Calculated properties

When the gas-phase reaction Cu(NEt2) → Cu + NEt2 is calculated with CCSD(T)//PBE0-D3(BJ) (remark: not checked against measurements; the program warned about an electronic state), the bond dissociation enthalpy at 298 K is 219.7 kJ mol⁻¹.

We ran r2SCAN-D4//PBE0-D3(BJ) on the gas-phase reaction SiF4(thf) → SiF4 + THF (thf: tetrahydrofuran) (remark: not checked against measurements) and found that its bond dissociation enthalpy at 298 K is 27.7 kJ mol⁻¹.